Simulation summary

Calculations on an In atom (bonded to 5 O at 2.05 to 2.38 Å) in amorphous ternary oxide containing indium and zinc in a mole ratio of 5 to 1 (defect-free, melt-quenched sample 7) with r2SCAN meta-GGA (remark: such values missed their lab check, which had only other elements; a learned potential made the glass) yield a quadrupole coupling C_Q of ¹¹⁵In of -207 MHz and a field-gradient asymmetry η of 0.78.

Calculations on an In atom (neighbours O at 2.07, 2.11, 2.22 and 2.32 Å; H at 1.97 Å; nearest metal In at 3.33 Å; 1.97 Å from the defect) at an O vacancy holding one H (charge -1; as H on metal; the missing O was bonded to 4 In; nearest metals In at 2.0 Å, In at 2.3 Å, In at 2.3 Å, In at 2.3 Å and In at 3.6 Å) in amorphous In-Ga oxide (In:Ga = 3:1) with LAK on r2SCAN geometries (remark: such values missed their lab check, which had only other elements; a learned potential made the glass; it may ionize in a larger cell; metals trap two of the electrons, and in HSE06 such forms are almost never as stable as charge +1) yield a quadrupole coupling C_Q of ¹¹⁵In of 233 MHz and a field-gradient asymmetry η of 0.82.

With LAK on r2SCAN geometries, we obtain for an In atom (neighbours O at 2.05, 2.07, 2.09, 2.18 and 2.24 Å; nearest metal Zn at 2.90 Å; 2.28 Å from the defect) at an O vacancy (charge +2; the missing O was bonded to 4 In; nearest metals In at 2.1 Å, In at 2.3 Å, In at 2.5 Å, In at 2.6 Å and In at 3.3 Å) in amorphous ternary oxide containing indium and zinc in a mole ratio of 2 to 1 (remark: such values missed their lab check, which had only other elements; a learned potential made the glass) a quadrupole coupling C_Q of ¹¹⁵In of -218 MHz and a field-gradient asymmetry η of 0.12.

Calculations on an In atom (bonded to 5 O and 1 H; to 6 O without the defect; 2.29 Å from the defect) at an O vacancy holding two H (charge +2; as one H on metal and a hydroxyl; the missing O was bonded to 2 In and 2 Ga; nearest metals Ga at 1.7 Å, In at 2.3 Å, In at 2.4 Å, Ga at 2.6 Å and In at 3.5 Å) in amorphous oxide with a metal composition of In:Ga:Zn = 3:2:1 with HSE06 on r2SCAN geometries (remark: such values missed their lab check, which had only other elements; a learned potential made the glass) yield a quadrupole coupling C_Q of ¹¹⁵In of 309 MHz.

Calculations on an In atom (bonded to 5 O at 2.09 to 2.27 Å) in amorphous In-Zn oxide (In:Zn = 1:1) (defect-free, quenched sample 5) with r2SCAN meta-GGA (remark: such values missed their lab check, which had only other elements; a learned potential made the glass) yield a quadrupole coupling C_Q of ¹¹⁵In of -270 MHz and a field-gradient asymmetry η of 0.75.

With HSE06 on r2SCAN geometries, we obtain for an In atom (bonded to 6 O at 2.08 to 2.65 Å) in amorphous ternary oxide containing indium and gallium in a mole ratio of 1 to 5 (defect-free, melt-quenched sample 3) (remark: such values missed their lab check, which had only other elements; a learned potential made the glass) a quadrupole coupling C_Q of ¹¹⁵In of -259 MHz.

Calculations on an In atom (bonded to 6 O; 3.56 Å from the defect) at an O vacancy holding one H (charge -1; as H on metal; the missing O was bonded to 1 Ga and 2 Zn; nearest metals Zn at 1.4 Å, Ga at 1.8 Å, Zn at 2.0 Å, Zn at 3.4 Å and In at 3.6 Å) in amorphous oxide with a metal composition of In:Ga:Zn = 1:1:4 with LAK on r2SCAN geometries (remark: such values missed their lab check, which had only other elements; a learned potential made the glass; it may ionize in a larger cell; metals trap two of the electrons, and in HSE06 such forms are almost never as stable as charge +1) yield a quadrupole coupling C_Q of ¹¹⁵In of -118 MHz.

With r2SCAN meta-GGA, we obtain for an In atom (bonded to 5 O; 3.37 Å from the defect) at an O vacancy (charge +2; the missing O was bonded to 2 In and 1 Ga; nearest metals Ga at 2.1 Å, In at 2.3 Å, In at 2.4 Å, In at 3.4 Å and In at 3.6 Å) in amorphous In-Ga oxide (In:Ga = 2:1) (remark: such values missed their lab check, which had only other elements; a learned potential made the glass) a quadrupole coupling C_Q of ¹¹⁵In of 274 MHz and a field-gradient asymmetry η of 0.12.

Calculations on an In atom (bonded to 5 O; 3.24 Å from the defect) at an O vacancy holding one H (charge +1; as H on metal; the missing O was bonded to 2 In and 1 Ga; nearest metals Ga at 1.8 Å, In at 2.1 Å, In at 2.6 Å, In at 3.2 Å and In at 3.7 Å) in amorphous In-Ga-Zn oxide (In:Ga:Zn = 3:1:1) with r2SCAN meta-GGA (remark: such values missed their lab check, which had only other elements; a learned potential made the glass) yield a quadrupole coupling C_Q of ¹¹⁵In of -162 MHz and a field-gradient asymmetry η of 0.81.

With LAK on r2SCAN geometries, we obtain for an In atom (bonded to 6 O; 2.69 Å from the defect) at interstitial H (charge -1; as a hydroxyl; nearest metals Ga at 2.3 Å, In at 2.7 Å, In at 2.8 Å, In at 3.1 Å and Ga at 3.2 Å) in amorphous oxide with a metal composition of In:Ga:Zn = 2:3:1 (remark: such values missed their lab check, which had only other elements; a learned potential made the glass; it may ionize in a larger cell; metals trap two of the electrons, and in HSE06 such forms are almost never as stable as charge +1) a quadrupole coupling C_Q of ¹¹⁵In of -184 MHz.

Calculations on an In atom (bonded to 5 O; 2.97 Å from the defect) at an O vacancy (charge +2; the missing O was bonded to 4 In; nearest metals In at 2.1 Å, In at 2.2 Å, In at 2.5 Å, In at 2.7 Å and In at 3.0 Å) in amorphous oxide with a metal composition of In:Ga:Zn = 10:1:1 with HSE06 on r2SCAN geometries (remark: such values missed their lab check, which had only other elements; a learned potential made the glass; includes a lasting rearrangement of the glass) yield a quadrupole coupling C_Q of ¹¹⁵In of 273 MHz.

With r2SCAN meta-GGA, we obtain for an In atom (bonded to 6 O; to 7 O without the defect; 2.66 Å from the defect) at an O vacancy (charge 0; the missing O was bonded to 4 In; nearest metals In at 1.6 Å, In at 1.9 Å, In at 2.0 Å, In at 2.7 Å and In at 3.6 Å) in amorphous oxide with a metal composition of In:Ga:Zn = 4:1:1 (remark: such values missed their lab check, which had only other elements; a learned potential made the glass) a quadrupole coupling C_Q of ¹¹⁵In of 133 MHz and a field-gradient asymmetry η of 0.68.

With HSE06 on r2SCAN geometries, we obtain for an In atom (bonded to 5 O at 2.04 to 2.25 Å) in amorphous oxide with a metal composition of In:Ga:Zn = 1:1:2 (defect-free, melt-quenched sample 8) (remark: such values missed their lab check, which had only other elements; a learned potential made the glass) a quadrupole coupling C_Q of ¹¹⁵In of 152 MHz.

Calculations on an In atom (bonded to 5 O at 2.03 to 2.37 Å) in a-In2O3 (defect-free, melt-quenched sample 6) with r2SCAN meta-GGA (remark: such values missed their lab check, which had only other elements; a learned potential made the glass) yield a quadrupole coupling C_Q of ¹¹⁵In of -347 MHz and a field-gradient asymmetry η of 0.67.

Calculations on an In atom (bonded to 6 O; 2.72 Å from the defect) at interstitial H (charge -1; as a hydroxyl; nearest metals Zn at 2.4 Å, Zn at 2.4 Å, Zn at 2.4 Å, Ga at 2.6 Å and In at 2.7 Å) in amorphous oxide with a metal composition of In:Ga:Zn = 5:1:6 with r2SCAN meta-GGA (remark: such values missed their lab check, which had only other elements; a learned potential made the glass; it may ionize in a larger cell; metals trap two of the electrons, and in HSE06 such forms are almost never as stable as charge +1; includes a lasting rearrangement of the glass; the sign means little, as η is near 1) yield a quadrupole coupling C_Q of ¹¹⁵In of -167 MHz and a field-gradient asymmetry η of 0.95.

With LAK on r2SCAN geometries, we obtain for an In atom (bonded to 6 O; 3.38 Å from the defect) at an O vacancy holding one H (charge -1; as H on metal; the missing O was bonded to 2 In and 2 Ga; nearest metals Ga at 1.9 Å, In at 2.1 Å, In at 2.2 Å, Ga at 2.3 Å and Ga at 3.6 Å) in amorphous ternary oxide containing indium and gallium in a mole ratio of 1 to 1 (remark: such values missed their lab check, which had only other elements; a learned potential made the glass; metals trap two of the electrons, and in HSE06 such forms are almost never as stable as charge +1; the sign means little, as η is near 1) a quadrupole coupling C_Q of ¹¹⁵In of -189 MHz.

With LAK on r2SCAN geometries, we obtain for an In atom (with a share of the trapped electrons; neighbours O at 2.06, 2.19, 2.30 and 2.64 Å; nearest metal In at 2.73 Å; 1.56 Å from the defect) at an O vacancy with one H 2.2 Å away (charge -1; as H on metal; the missing O was bonded to 1 Ga and 2 Zn; the metals nearest to the vacant site are In at 1.6 Å, In at 1.8 Å, Ga at 2.5 Å, Zn at 2.6 Å and Zn at 3.2 Å) in amorphous oxide with a metal composition of In:Ga:Zn = 2:1:3 (remark: such values missed their lab check, which had only other elements; a learned potential made the glass; the structure isn't a minimum in HSE06; metals trap two of the electrons, and in HSE06 such forms are almost never as stable as charge +1; includes a lasting rearrangement of the glass) a quadrupole coupling C_Q of ¹¹⁵In of 339 MHz and a field-gradient asymmetry η of 0.89.

With HSE06 on r2SCAN geometries, we obtain for an In atom (bonded to 5 O at 2.06 to 2.20 Å) in amorphous In-Ga-Zn oxide (In:Ga:Zn = 5:1:3) (defect-free, quenched sample 5) (remark: such values missed their lab check, which had only other elements; a learned potential made the glass) a quadrupole coupling C_Q of ¹¹⁵In of 317 MHz.